| Crystal | Space group | Case | Theory | Remark | Result | measured |
|---|---|---|---|---|---|---|
| triclinic ordered Hf₀.₂₅Zr₀.₇₅S₂ | No. 1 | -0.8% uniaxial strain along [100] | GFN1-xTB (tight binding) | - | m_h* (harmonic average over directions) 0.696 m_e; E_strain 0.339 meV/atom; uniaxial stress σ (positive in tension) -0.651 GPa | - |
| cubic thallium fluoride | No. 216 | - | PBEsol | doubtful | m_h* (harmonic average over directions) 1.434 m_e | - |
| monoclinic SnPtS₄ (tin platinum sulfide) | No. 10 | on the lattice of TiPtS4 | r2SCAN+rVV10 | - | m_h* (harmonic average over directions) 0.686 m_e | - |
| monoclinic SnZrSi₂O₈ | No. 6 | - | PBEsol | - | m_h* (harmonic average over directions) 1.731 m_e | - |
| SnGeC6 | P-42m | - | LDA | - | m_h* (harmonic average over directions) 0.422 m_e | - |
| Pb2HfSnO6 | Pmm2 | - | RPBE | doubtful | m_h* (harmonic average over directions) 0.969 m_e | - |
| monoclinic Al₂GaBN₄ | No. 8 | - | optB88-vdW | doubtful | m_h* (harmonic average over directions) 0.834 m_e | - |
| In2AlGaN4 | Cm | +1% biaxial strain in the (100) plane, other dimensions held | PBEsol | - | m_h* (harmonic average over directions) 0.260 m_e; E_strain 2.918 meV/atom; direction-averaged in-plane stress σ_ip (positive for tension) 3.702 GPa | - |
| SnGeSi2O8 | Cmm2 | - | r2SCAN | - | m_h* (harmonic average over directions) 1.394 m_e | - |
| hexagonal Bi₂InGaO₆ (bismuth indium gallium oxide) | No. 187 | - | r2SCAN | - | m_h* (harmonic average over directions) 1.311 m_e | - |
| monoclinic In₂GaAl₂Sb₅ (indium gallium aluminum antimonide) | No. 8 | -3% biaxial strain in the (001) plane | rSCAN | - | m_h* (harmonic average over directions) 0.128 m_e; E_strain 16.92 meV/atom; direction-averaged in-plane stress σ_ip (positive for tension) -2.931 GPa | - |
| tetragonal CdAlInTe₄ (cadmium aluminum indium telluride) | No. 82 | - | LAK | - | m_h* (harmonic average over directions) 0.323 m_e | - |
| tetragonal ordered Hf₀.₅Ti₀.₅O₂ | No. 119 | - | PBE | - | m_h* (harmonic average over directions) 2.598 m_e | - |
| akimotoite (magnesium metasilicate) | No. 148 | at 2.5 GPa | rSCAN | doubtful | m_h* (harmonic average over directions) 2.353 m_e | - |
| WMoO6 | Amm2 | at 6 GPa | vdW-DF2 | doubtful | m_h* (harmonic average over directions) 1.583 m_e | - |
| tetragonal Cu₂InAlTe₄ (copper indium aluminum telluride) | No. 82 | +2.4% uniaxial strain along [110] | LDA | - | m_h* (harmonic average over directions) 0.130 m_e | - |
| high-temperature tetragonal niobium oxyphosphate | - | +4.5% shear strain between [001] and [100] | PBEsol | - | m_h* (harmonic average over directions) 2.156 m_e | - |
| YHf2TaO8 | I-4 | - | SCAN | - | m_h* (harmonic average over directions) 1.871 m_e | - |
| h-BN | P63/mmc | -1% uniaxial strain along [1-100] | LDA | doubtful | m_h* (harmonic average over directions) 0.900 m_e | - |
| BaAg2TiTe4 | Cmm2 | at 4 GPa | PBE | - | m_h* (harmonic average over directions) 0.647 m_e | - |
| monoclinic ordered Ge₂.₅Si₀.₅N₄ | No. 6 | -1% uniaxial strain along [010] | LDA | doubtful | m_h* (harmonic average over directions) 4.375 m_e | - |
| cubic perovskite YAlO3 | Pm-3m | at 7.5 GPa | PBE | - | m_h* (harmonic average over directions) 0.734 m_e | - |
| tetragonal Ca₂AlTaO₆ (calcium aluminum tantalum oxide) | No. 123 | - | rSCAN | - | m_h* (harmonic average over directions) 1.216 m_e | - |
| zinc-blende GaN | F-43m | - | mBJ | - | m_h* (harmonic average over directions) 0.479 m_e | GaN (phase not stated): hole mass = 0.6 m_e (4 K) |